DFT results

Compound  Space group  System  Method  Remark  Work function [eV]
tetragonal Si2CGe(100) slab  P-4m2  d_slab = 15.6 Å  PBE  -  4.30
tetragonal nickel sulphide(101) slab  P42/mmc  d_slab = 5.7 Å  PBEsol  -  5.47
rhombohedral NbSTe  R3m  two-dimensional crystal, 1 ML  rSCAN  doubtful  5.05
hexagonal ReRu3(0001) slab  P63/mmc  d_slab = 6.5 Å  r2SCAN  -  4.92